{"compound": "wurtzite beryllium oxide", "space_group": "No. 186", "system": "beryllium–oxygen divacancy (V_Be–V_O), ground-state configuration in each charge state", "method": "DD-r²SCAN", "remark": "not checked against measurements", "lowest principal value of the elastic dipole (positive if it expands the crystal) (charge -2, Fermi level at the valence band top) [eV]": -3.7, "middle principal value of the elastic dipole (positive if it expands the crystal) (charge -2, Fermi level at the valence band top) [eV]": 7.2, "highest principal value of the elastic dipole (positive if it expands the crystal) (charge -2, Fermi level at the valence band top) [eV]": 7.2}
{"compound": "C", "space_group": "Fd-3m", "system": "N on C's site next to Si on C's site, in its lowest form at each charge", "method": "r2SCAN", "lowest principal value of the elastic dipole (positive if it expands the crystal) (charge -1, Fermi level at the valence band top) [eV]": 8.4, "middle principal value of the elastic dipole (positive if it expands the crystal) (charge -1, Fermi level at the valence band top) [eV]": 24.6, "highest principal value of the elastic dipole (positive if it expands the crystal) (charge -1, Fermi level at the valence band top) [eV]": 57.5}
{"compound": "wurtzite aluminum nitride", "system": "iridium substituting for aluminum (Ir_Al), ground-state configuration in each charge state", "method": "DD-r²SCAN", "remark": "not checked against measurements", "lowest principal value of the elastic dipole (positive if it expands the crystal) (charge +1, Fermi level at the valence band top) [eV]": 2.6, "middle principal value of the elastic dipole (positive if it expands the crystal) (charge +1, Fermi level at the valence band top) [eV]": 5.5, "highest principal value of the elastic dipole (positive if it expands the crystal) (charge +1, Fermi level at the valence band top) [eV]": 9.3}
{"compound": "rutile tin dioxide", "space_group": "No. 136", "system": "copper substituting for tin (Cu_Sn), ground-state configuration in each charge state", "method": "HSE06", "remark": "the supercell may bias an open shell's anisotropy; not checked against measurements", "lowest principal value of the elastic dipole (positive if it expands the crystal) (charge +1, Fermi level at the valence band top) [eV]": -10.3, "middle principal value of the elastic dipole (positive if it expands the crystal) (charge +1, Fermi level at the valence band top) [eV]": -5.5, "highest principal value of the elastic dipole (positive if it expands the crystal) (charge +1, Fermi level at the valence band top) [eV]": 6.3}